{"compound": "clean (111)-oriented copper surface", "system": "one impact of a neutral 50 eV Ar atom, incident along the normal, on a line that passes 0.71 Å from Cu at the top and 1.90 Å from Cu at the top, slab at 0 K, at the moment of the greatest force on the projectile", "method": "r²SCAN+rVV10 on r²SCAN geometries", "remark": "not checked against measurements; one trajectory, not a mean", "potential energy change ΔE_pot from the resting slab and far-off projectile [eV]": 23.65}
{"compound": "gaseous AsH2Me", "system": "name: methylarsine", "method": "ωB97M-V without VV10//ωB97X-D3(BJ)", "remark": "not checked against measurements", "α_iso (static, electronic) [Å3]": 7.15}
{"compound": "gas-phase reaction Si(CH3)2(N(CH3)2)2 + cyclo[NHSiH2NHSiH2] → Si(CH3)2(N(CH3)2)(cyclo[NSiH2NHSiH2]) + HN(CH3)2", "system": "second reactant: a molecular model of a silazane ring of two Si; surface modeled: silicon nitride", "method": "PW6B95-D3(BJ)//ωB97X-D3(BJ)", "remark": "not checked against measurements; a structure keeps a stray imaginary mode", "enthalpy change of the reaction at 298 K [kJ mol⁻¹]": -28.8}
{"compound": "hydroxylated monoclinic HfO2(-111) surface (2.3 terminal OH/nm², 2.3 bridging OH/nm²)", "system": "surface Hf atom (bonded to 6 O, and to Cl of the adsorbate; 1.9 Å below the adsorbate-free surface's top heavy atom) beside intact adsorbed Cl2, adsorbate coverage of 0.76 per nm²", "method": "PBEsol ΔSCF on r²SCAN+rVV10 geometries", "remark": "its lab check passed, but had no case like this; less sure for a transition metal in a compound", "Hf 4f7/2 BE shift from the substrate signal [eV]": 0.18}
{"compound": "a-InGaZnO4 (low density, 4.75 g/cc)", "system": "Ga atom (bonded to 4 O; 3.18 Å from the defect) at an O vacancy holding one H (charge +1; as H on metal; the missing O was bonded to 1 In, 1 Ga and 1 Zn; nearest metals Zn at 1.8 Å, Ga at 2.2 Å, In at 2.2 Å, Ga at 3.2 Å and Zn at 3.7 Å)", "method": "r²SCAN", "remark": "not checked against measurements; a learned potential made the glass; without the cell's charged background, about 0.2 eV higher per unit of positive charge; with the core hole its sign may differ", "ΔEB(Ga 1s, initial state) with respect to the pristine-film Ga average [eV]": 0.52, "initial-state ΔBE(Ga 1s) vs. the same atom without the defect [eV]": 0.35}
{"compound": "electron-impact dissociative attachment of ZrOF2 gas forming ZrF2 and O⁻", "method": "B2GP-PLYP-D3(BJ)//ωB97X-D3(BJ)", "remark": "not checked against measurements; a ground state's spin is unsure", "thermochemical reaction threshold ΔE(0 K) [eV]": 6.22}
{"compound": "polar orthorhombic (Pca21) Hf0.5Zr0.5O2 with Y on 12.5% of the cation sites and Ta on 12.5% of the cation sites", "system": "stress-free, one quasi-random Hf12Zr12Y4Ta4O64 cell, lowest unconstrained path found for polarization reversal in 32 formula units", "method": "HSE06 on r²SCAN+rVV10 geometries", "remark": "not checked against measurements", "ΔEsw (switching barrier) [meV per formula unit]": 23.0}
{"compound": "solid Fe(C4H6)(CO)3 (C4H6 has SMILES C=CC=C)", "system": "molecular crystal, space group P212121", "method": "r²SCAN+rVV10//rev-vdW-DF2", "remark": "the same calculation in rev-vdW-DF2 missed its lab check on differences between like compounds", "energy of sublimation in the static-lattice approximation [kJ mol⁻¹]": 79.2, "latent heat of sublimation at 298 K [kJ mol⁻¹]": 73.7}
{"compound": "gas-phase reaction AsMe2(nPr) → AsMe2 + nPr", "method": "PBE0-D3(BJ)", "bond dissociation enthalpy at 298 K [kJ mol⁻¹]": 253.9, "ΔS_rxn at 298 K and 1 bar [J/(mol K)]": 188}
{"compound": "wurtzite AlN with Sc on 41.7% of the cation sites", "system": "(0001) film at +3% biaxial strain, one quasi-random Al28Sc20N48 cell, uniform polarization reversal through the layered hexagonal structure", "method": "HSE06 on r²SCAN+rVV10 geometries", "remark": "not checked against measurements", "ΔEsw (switching barrier) [meV per formula unit]": 29.9}
{"compound": "PtSi (platinum silicide)", "space_group": "Pnma, no. 62", "system": "P_Si defect", "method": "RPBE", "remark": "not checked against measurements; the crystal distorts easily, so it may depend on the cell", "ΔEf relative to the most stable P site (Pt-rich limit set by E_f = 0 for a native defect) [eV]": 0.00, "ΔEf relative to the most stable P site (Si-rich limit set by E_f = 0 for a native defect) [eV]": 0.05, "relative formation energy of P (most stable site = 0) at chemical potentials midway between the two limits [eV]": 0.00}
{"compound": "Hf(HO2)(OH)(H2O)5²⁺ (aq)", "system": "dodecahedral, singlet, ligand bound by 1 O and 1 OH, protonated at coordinated O; ligand, in any protonation state: peroxide", "method": "B3LYP-D4/C-PCM with 12 explicit outer waters", "average Hf–O(ligand) bond length [Å]": 2.108, "mean bond length from Hf to the ligand's OH [Å]": 2.265, "mean Hf–OH bond distance [Å]": 2.070, "d_avg(Hf–OH₂) [Å]": 2.248, "hydrogen-bond number NHB (donor: solute, acceptor: outer waters)": 11, "number of hydrogen bonds donated to the solute by outer-shell water molecules": 3}
{"compound": "reaction Al(CH3)2* + RhCl3* → Al(CH3)2Cl* + RhCl2* on the Al/Rh-terminated RhAl(110) surface", "method": "harmonic transition-state theory on rev-vdW-DF2", "remark": "this method missed its lab check on barriers; close to its periodic image, so may depend on the cell's size; no saddle, as the path falls straight to the products", "log10(k_rev/s⁻¹) at 300 °C, per site at unit coverages": 5.3}
{"compound": "In-Ga-Zn oxide (amorphous, 4:1:1 metal atomic ratio)", "system": "In atom (bonded to 4 O and 1 H; to 5 O without the defect; 1.94 Å from the defect) at an O vacancy holding two H (charge 0; as two H on metals; the missing O was bonded to 4 In; nearest metals In at 2.2 Å, In at 2.2 Å, In at 2.2 Å, In at 2.3 Å and In at 3.7 Å)", "method": "r²SCAN", "remark": "such values missed their lab check, which had only other elements; a learned potential made the glass; includes a lasting rearrangement of the glass", "quadrupole coupling constant C_Q of ¹¹⁵In [MHz]": 264, "EFG asymmetry parameter η": 0.66}
{"compound": "amorphous SiO2 with 4.1×10¹⁴ OH/cm²", "system": "RuO4 adsorbed on a full inhibitor layer of 2,2,6,6-tetramethyl-3,5-heptanedione (enol) (bound by Hthd + OH* → C11H19O2* + H2O; 1.4 per nm²), in-plane cell area 1.45 nm²", "method": "transition-state theory on r²SCAN+rVV10", "remark": "not checked against measurements; one patch of a glass that a learned potential made; the reference layer relaxed to a lower form; the slab has a lower form; with estimated vibrations", "activation energy of non-dissociative desorption at 250 °C (Arrhenius) [eV]": 0.39, "log10 of the desorption prefactor of the molecularly adsorbed species in s⁻¹ at 250 °C": 15.4, "log10 of the molecular desorption rate constant in s⁻¹ at 150 °C": 10.7, "log10 of the molecular desorption rate constant in s⁻¹ at 250 °C": 11.6, "log10 of the molecular desorption rate constant in s⁻¹ at 350 °C": 12.2}
{"compound": "B19 MoRh", "method": "LAK", "remark": "not checked against measurements; the lattice has imaginary phonons at 295 K in one or more functionals", "ρλ along the a axis at constant λ [×10⁻¹⁶ Ω m²]": 6.80, "resistivity–mean free path product for transport along b, constant-λ approximation [×10⁻¹⁶ Ω m²]": 5.20, "(ρ₀λ)_c, constant mean free path [×10⁻¹⁶ Ω m²]": 7.17, "ρλ averaged over directions at constant λ [×10⁻¹⁶ Ω m²]": 6.27}